Simulation summary

Task: estimate the r2SCAN+rVV10 result for a slab model of the monoclinic Hf0.5Zr0.5O2 (001) surface (P21/c, free-standing, 6 cation layers) (Hf and Zr on alternating planes, each surface covered with 3 H2O per 27 Å² cell) (remark: not checked against measurements; some molecules are loosely bound and turn easily; sensitive to the arrangement of H).
Answer: absolute vacuum-level difference between the two surfaces 1.14 eV and ionization potential change ΔI compared with the bare slab (bulk valence band top to vacuum level, both faces averaged) -1.13 eV